Task: estimate the r2SCAN with HSE06 band edges result for the H interstitial in B<sub>2</sub>BiLuO<sub>6</sub> in R-3, no. 148.
Answer: transition level above valence band (+1/-1) 3.04 eV and transition level below conduction band (+1/-1) 2.21 eV

Task: estimate the HSE06 result for the (011) surface of Ba<sub>3</sub>OSb<sub>4</sub> in P2<sub>1</sub>/c, no. 14 (Sb termination above Sb and Sb, from the bulk band edges).
Answer: ionization energy 3.74 eV

Q: What does r2SCAN with HSE06 band edges give for a Ti antisite on the Mg site in double perovskite La<sub>2</sub>MgO<sub>6</sub>Ti?
A: The zero phonon line (hole capture at charge +1) is 3.92 eV, the relaxation energy (hole capture at charge +1) is 0.70 eV, the mean phonon energy (hole capture at charge +1) is 77 meV, the lower bound on the Huang Rhys factor (hole capture at charge +1) is 9.0, the classical barrier to nonradiative capture (hole capture at charge +1) is 3.74 eV and the emission peak if radiative (hole capture at charge +1) is 3.23 eV.

Task: estimate the r2SCAN result for monoclinic Ga2S3 in Cc.
Answer: nearest neighbours (Ga–S) 2.20 Å

Task: estimate the r2SCAN result for the (11-20) surface of BNaS<sub>2</sub> in R-3c, no. 167 (Na (out of Na<sub>2</sub>S) termination above NaS (out of Na<sub>2</sub>S) and S, from the bulk band edges).
Answer: ionization energy 4.53 eV

Task: estimate the r2SCAN result for the (001) surface of C<sub>2</sub>SiV<sub>5</sub> in I4/mcm, no. 140 (half a plane of Si termination above 2 V).
Answer: tensile surface stress averaged over directions 1.3 N/m

Task: estimate the r2SCAN with HSE06 band edges result for Cl at the O position in T-NbO<sub>4</sub>Y.
Answer: zero phonon line (hole capture at charge 0) 3.86 eV, relaxation energy (hole capture at charge 0) 0.83 eV, mean phonon energy (hole capture at charge 0) 77 meV, lower bound on the Huang Rhys factor (hole capture at charge 0) 10.8, classical barrier to nonradiative capture (hole capture at charge 0) 2.74 eV and emission peak if radiative (hole capture at charge 0) 3.02 eV

Q: What does r2SCAN give for the (001) surface of ordered GeTe<sub>0.5</sub>S<sub>0.5</sub> in P2<sub>1</sub>/m, no. 11 (Te termination above Ge and, on the other side, S termination above Ge)?
A: The mean surface energy is 0.15 J/m² and the mean tensile surface stress averaged over directions is 0.3 N/m.

Task: estimate the r2SCAN result for the (010) surface of Sr2SnMoO6 in P21/c (ending in half a plane of O over half a plane of O and Sr2SnMoO2).
Answer: moment within spheres of topmost atoms (Mo) 0.00 μB

Task: estimate the r2SCAN with HSE06 band edges result for Mg at the Cu position in BaCuFSe in P4/nmm, no. 129.
Answer: transition level above valence band (+1/-1) 2.32 eV and transition level below conduction band (+1/-1) 0.23 eV

Task: estimate the r2SCAN result for diffusion of B-site Si via B vacancies in zincblende BN (q=-2) (remark: this method missed its lab check).
Answer: migration barrier (in all three dimensions) 3.83 eV

Task: estimate the r2SCAN+rVV10 with HSE06 band edges result for Mg on In's site in CdIn4As4S in R3m (site 3a at 0 0 0.4).
Answer: transition level above valence band (0/-1) 0.04 eV and transition level below conduction band (0/-1) 0.44 eV

Task: estimate the r2SCAN with HSE06 band edges result for a missing H atom in K<sub>4</sub>(H<sub>2</sub>P<sub>2</sub>O<sub>7</sub>)<sub>2</sub>·H<sub>2</sub>O in C2/c, no. 15 (on the 8f position with (x, y, z) = (0.09, 0.3, 0.65)) (remark: further charges may be stable).
Answer: transition level above valence band (0/-1) 1.84 eV and transition level below conduction band (0/-1) 5.27 eV

Task: estimate the r2SCAN+rVV10 result for Ca in dilute solid solution in CdI2-type PdTe<sub>2</sub> (remark: it replaces Te).
Answer: heat of solution at saturation 1.45 eV and change of volume 3.8 Å³ per solute atom

Q: What does HSE06 give for Sm at the Sr position in GeN<sub>6</sub>Sr<sub>7</sub> in Pbcn, no. 60 (8d site (0.2, 0.39, 0.12)) (remark: 4f levels left out)?
A: The transition level above valence band (+1/0) is 2.14 eV and the transition level below conduction band (+1/0) is 0.01 eV.

Q: What does HSE06 give for F on O's site in AlVO4 in C2/m (site 4i at 0.14 0 0.01) (remark: further charges may be stable)?
A: The transition level above valence band (+1/0) is 2.11 eV and the transition level below conduction band (+1/0) is 1.76 eV.

Q: What does r2SCAN+U give for pyroxmangite (MnO<sub>3</sub>Si) in P-1, no. 2?
A: The magnetic moment is 0.00 μB per atom.

Task: estimate the r2SCAN with HSE06 band edges result for Be at the B position in B<sub>2</sub>MgO<sub>6</sub>Sn in R-3, no. 148 (under the most favorable growth conditions for the defect).
Answer: formation energy with Fermi level in mid gap 1.20 eV

Q: What does r2SCAN with HSE06 band edges give for F at the O position in quartz-type AsBO<sub>4</sub> in P3<sub>1</sub>21, no. 152 (Wyckoff 6c, x = 0.08, y = 0.69, z = 0.78, in the chemical potential limit that most favors the defect)?
A: The formation energy with Fermi level at valence band top (charge +1) is -2.01 eV, the formation energy with Fermi level at valence band top (charge 0) is 2.07 eV and the formation energy with Fermi level at valence band top (charge -1) is 5.75 eV.

Task: estimate the r2SCAN+U result for a neutral missing Fe atom in α-Fe<sub>2</sub>O<sub>3</sub> in R-3c, no. 167 (iron chemical potential at its upper limit).
Answer: change of net moment 2 μB

Task: estimate the r2SCAN with HSE06 band edges result for Ni at the Ta position in BiO<sub>19</sub>Ta<sub>7</sub> in P-6c2, no. 188 (crystallographic site 2c: x/a = 1/3, y/b = 2/3, z/c = 0) (remark: further charges may be stable).
Answer: transition level above valence band (-2/-3) 1.51 eV and transition level below conduction band (-2/-3) 2.91 eV

Task: estimate the r2SCAN result for the (11-20) surface of O<sub>6</sub>SbScZn<sub>2</sub> in R3, no. 146 (2 O termination above O, from the bulk band edges).
Answer: ionization energy 7.46 eV

Q: What does r2SCAN give for a random mixed crystal of Al<sub>2.5</sub>Bi<sub>1.5</sub>C<sub>3</sub> in R-3m, no. 166 (remark: The cell didn't keep the structure that is given, since its atoms moved up to 2.0 Å from their sites and it was strained by 6%, so its values are those of a distorted form)?
A: The mixing energy is 61.5 meV/atom, the interaction parameter is 0.459 eV per shared site, the density is 6.24 g/cm³ and the volume above Vegard's law is 6.8 %.

Q: What does HSE06 give for the (100) surface of O<sub>3</sub>RuSr in Cm, no. 8 (Ru termination above Sr, from the bulk band edges)?
A: The electron affinity is 3.84 eV.